Computed values

In2Si2O7(110) [C2/m]/Sr3P4(100) [Fdd2] junction / r2SCAN+rVV10 / work of separation: 1.29 J/m² / shortest distance across: 1.65 Å / interface dipole: 1.00 eV
AlInP2(001) [P-4m2] [zincblende (100)]/CaAl4O7(100) [C2/c] junction / r2SCAN+rVV10 / work of separation: 0.83 J/m² / shortest distance across: 2.10 Å / interface dipole: 1.10 eV
P4/nmm HfSiS(001) on Fm-3m ScSe(100) / r2SCAN+rVV10 / work of separation: 0.68 J/m² / shortest distance across: 2.56 Å / contact potential: 1.71 eV
Zr3Al3C5(0001) [P63/mmc]/SrIn2O4(100) [Pnma] junction / r2SCAN+rVV10 (remark: this method failed a lab check: work of separation) / work of separation: 3.32 J/m²
Ti2AlN(0001) [P63/mmc]/SrO2(001) [I4/mmm] junction / r2SCAN+rVV10 (remark: this method failed a lab check: work of separation) / work of separation: 7.88 J/m²
Ti3AlC(100) [Pm-3m]/Ti4O5(001) [I4/m] junction / r2SCAN+rVV10 / work of separation: 3.91 J/m² / shortest distance across: 2.04 Å / contact potential: 2.34 eV
Ti3AlC(111) [Pm-3m]/Cr2O3(0001) [R-3c] junction / r2SCAN+rVV10 (remark: this method failed a lab check: work of separation) / work of separation: 2.74 J/m²
interface between Tl(0001) and diamond-structured C(001) / r2SCAN+rVV10 (remark: this method failed its lab check) / work of separation: 1.22 J/m² / work of adhesion (at most twice the metal's surface energy): 0.94 J/m² / contact angle: 0 degrees
P-62m Pd2Si(11-21) on I-42d CuGaTe2(110) / r2SCAN+rVV10 (remark: this method failed a lab check: work of separation) / work of separation: 1.14 J/m²
Cmc21 WP2(010) on P63/mmc Na3Sb(10-11) / r2SCAN+rVV10 (remark: this method failed a lab check: work of separation) / work of separation: 0.77 J/m²
P6/mmm LaCu2(10-11) on P6/mmm ScB2(0001) / r2SCAN+rVV10 / work of separation: 4.50 J/m² / shortest distance across: 2.07 Å / contact potential: -2.49 eV
interface between Tl(0001) and B-terminated ReB2(0001) / r2SCAN+rVV10 / work of separation: 1.08 J/m² / work of adhesion (at most twice the metal's surface energy): 0.94 J/m² / contact angle: 0 degrees / spacing: 2.65 Å
I4/mcm Ir3Si(101) on P4/ncc Sr3SiO5(110) / r2SCAN+rVV10 (remark: this method failed a lab check: work of separation) / work of separation: 1.31 J/m²
interface between Ca(001) and B-terminated TiB2(0001) / r2SCAN+rVV10 / work of separation: 3.33 J/m² / work of adhesion (at most twice the metal's surface energy): 1.10 J/m² / contact angle: 0 degrees / spacing: 2.01 Å
Pt3Si(10-1) [C2/m]/CsH(110) [Fm-3m] junction / r2SCAN+rVV10 (remark: this method failed a lab check: work of separation) / work of separation: 1.44 J/m²
P-4m2 AlInP2(100) [zincblende (110)] on Fm-3m SrSe(100) / r2SCAN+rVV10 / work of separation: 0.42 J/m² / shortest distance across: 2.82 Å / interface dipole: 1.38 eV
TiGe2(111) [Fddd]/PrOI(001) [P4/nmm] junction / r2SCAN+rVV10 (remark: this method failed a lab check: work of separation) / work of separation: 0.26 J/m²
ZrH2(101) [I4/mmm]/Sr3BiN(110) [Pm-3m] junction / r2SCAN+rVV10 (remark: this method failed a lab check: work of separation) / work of separation: 0.64 J/m²
InSb(110) [F-43m]/BaTiO3(110) [P4mm] junction / r2SCAN+rVV10 / work of separation: 0.63 J/m² / shortest distance across: 2.13 Å / interface dipole: 0.67 eV
RuB2(110) [Pmmn]/Cu3TaSe4(110) [P-43m] junction / r2SCAN+rVV10 (remark: this method failed a lab check: work of separation) / work of separation: 1.05 J/m²
RbBr(100) [Fm-3m]/Ba2NF(10-14) [R-3m] junction / r2SCAN+rVV10 / work of separation: 0.25 J/m² / shortest distance across: 3.14 Å / interface dipole: -0.04 eV
WB2(0001) [P63/mmc]/PtTe2(0001) [P-3m1] junction / r2SCAN+rVV10 / work of separation: 2.22 J/m² / shortest distance across: 2.67 Å / contact potential: 0.42 eV
F-43m ZnTe(110) on F-43m ZnS(110) / r2SCAN+rVV10 / work of separation: 0.17 J/m² / shortest distance across: 3.57 Å / interface dipole: -0.06 eV
Pa-3 CoS2(100) on Cmc21 Ca3Ti2O7(100) / r2SCAN+rVV10 (remark: this method failed a lab check: work of separation) / work of separation: 0.63 J/m²